{"formula": "Rh(001) coating on wurtzite-type BeO(10−10)", "xc": "r2SCAN+rVV10", "equilibrium interfacial distance d_0 [Å]": 2.23}
{"formula": "InSe(0001) [P-6m2]/cubic GaAs(111)B stack", "xc": "r2SCAN+rVV10", "work of separation [J m⁻²]": 0.35, "minimum distance across the interface d_min [Å]": 2.55, "interfacial dipole [eV]": -0.54}